## molybdenum (Mo) [Im-3m], unsupported (111) film with a thickness of 0.91 nm, made, 10 monolayers
RPBE on rescaled r2SCAN geometries results
remark: this method missed its lab check on elements' work functions
WF: 3.78 eV

## atomic fluorine adsorbed as a layer on Al/Co-terminated CoAl(110), surface cell area 0.91 nm²
rev-vdW-DF2 results
remark: the surface itself rearranges; at best metastable in rev-vdW-DF2
φ (coverage 15.4 nm⁻²): 5.61 eV
q_Bader per adsorbate (average, 15.4 nm⁻²): -0.85 e

## vanadium disilicide (VSi2) [P6_222], freestanding [0001]-oriented nanowire, 0.48 nm in diameter,, 9 atoms per unit cell, composition V3Si6
r2SCAN meta-GGA results
remark: this method missed its lab check on elements' work functions; partly reconstructed from the ideal cut; magnetic here, unlike the bulk, perhaps spuriously
WF: 4.42 eV

## PtSi [Pnma], free-standing 0.72 nm thick (010) film, 4 atomic layers
r2SCAN meta-GGA results
remark: this method missed its lab check on elements' work functions
WF: 4.94 eV

## pseudomorphic Ir overlayer on Mg(0001), 2 ML coverage
r2SCAN+rVV10 results
workfunction: 5.10 eV
shortest interfacial bond length to substrate Mg: 2.70 Å
magnitude of the Hirshfeld spin population N↑ − N↓ per atom in the top layer: 0.95 μ_B
top-layer d-band center, εd − EF: -1.79 eV

## Ca (single atom) / free-standing pristine 1L 1H-TaS2, adatom at its adsorption site, supercell with 48 sheet atoms
rev-vdW-DF2 results
work function of the atom-bearing side: 4.55 eV

## an adlayer of SiH on Ni(111), 0.85 nm² cell
rev-vdW-DF2 results
remark: lies above a mixture of thinner and denser layers in rev-vdW-DF2
φ (coverage 10.6 nm⁻²): 4.28 eV
q_Bader per adsorbate (average, 10.6 nm⁻²): 0.41 e

## NH2 overlayer on ScSi(010) (mixed Sc/Si termination, c < a < b), surface cell area 1.16 nm²
rev-vdW-DF2 results
remark: the surface itself rearranges
φ (coverage 8.6 nm⁻²): 2.85 eV
q_Bader per adsorbate (average, 8.6 nm⁻²): -0.68 e
φ (coverage 10.3 nm⁻²): 2.74 eV
q_Bader per adsorbate (average, 10.3 nm⁻²): -0.66 e

## pseudomorphic Rh on Fe(100), 1 monolayer
r2SCAN+rVV10 results
workfunction: 4.41 eV
shortest interfacial bond length to substrate Fe: 2.49 Å
net Bader charge per atom of the first layer: -0.43 e
magnitude of the Hirshfeld spin population N↑ − N↓ per atom in the top layer: 1.17 μ_B
top-layer d-band center, εd − EF: -1.72 eV

## initially clean Al(110) after adsorption of 8.9 I atoms per nm², 0.90 nm² surface cell
rev-vdW-DF2//r2SCAN+rVV10 results
remark: a rebuilt layer, which a real surface needn't reach; r2SCAN+rVV10 missed its lab check on level shifts
work function (WF): 5.38 eV
work function change upon surface modification: 1.12 eV

## (100) face of cubic TaN carrying 15.6 adsorbed fluorine atoms per nm², with no adsorbates beforehand, 0.77 nm² surface cell
RPBE//r2SCAN+rVV10 results
remark: a rebuilt layer, which a real surface needn't reach; r2SCAN+rVV10's magnetism here may be an artefact; the slab may be too thin; the starting surface has a lower form
work function (WF): 5.03 eV
work function change upon surface modification: 2.09 eV

## SiCl* on Ir(111), surface cell area 1.03 nm²
rev-vdW-DF2 results
φ (coverage 1.0 nm⁻²): 5.62 eV
q_Bader per adsorbate (average, 1.0 nm⁻²): 1.07 e
φ (coverage 1.9 nm⁻²): 5.50 eV
q_Bader per adsorbate (average, 1.9 nm⁻²): 1.07 e
φ (coverage 2.9 nm⁻²): 5.41 eV
q_Bader per adsorbate (average, 2.9 nm⁻²): 1.07 e